Computed values

Calculations on neutral antisite Mn on the Ni sublattice in tetragonal NiCo2Fe4Mn [I4/mmm] (supercell of 32 atoms) with BEEF-vdW yield an average DOS within approximately ±0.4 eV of the Fermi level of 0.978 states/eV per atom, an electron spin polarization in an energy window around EF of -16.75 %, a net spin magnetic moment per cell of 70.59 Bohr magnetons and a largest single-site spin moment (m_max) of 2.688 Bohr magnetons.

With LDA, we obtain for trigonal ordered ZrSb0.5As0.25P0.25 [P-3m1] an average DOS within approximately ±0.4 eV of the Fermi level of 0.329 states/eV per atom.

With optB88-vdW, we obtain for Al substituting for Si (site 3 of 4) in Pt3Ni3Ge2Si4 [Pmm2] (1 in 16) an average DOS within approximately ±0.4 eV of the Fermi level of 0.266 states/eV per atom.

Calculations on Sb substituting for Ge (3-fold site) in Ca3Ag2Ge4 [C2/m] (1 in 12) with optB88-vdW yield an average DOS within approximately ±0.4 eV of the Fermi level of 0.357 states/eV per atom.